Calculations on O6Rb2RuSc (Fm-3m) with DFT-r2SCAN yield a density of states within about 0.2 eV of the Fermi level of 0.439 states/eV per atom, a shear modulus (Hill average) of 84.47 GPa, a Young's modulus (Hill average) of 210.9 GPa, an elastic constant C11 of 258.6 GPa, an elastic constant C12 of 80.35 GPa and an elastic constant C44 of 81.50 GPa.